O_3≡Si• defect near the SiO2/Si(001) interface (model 3), 3.6 Å into the amorphous SiO2 from interface 2, total charge 0, reaction: Si• + HF → Si-F + H
functional: LC-ωPBE
remark: one path at one site in one model; the released atom ends up bonded, not free; more than one step, with one saddle converged; not checked against measurements
apparent activation energy relative to the separated neutral dangling bond and gas-phase HF: 0.79 eV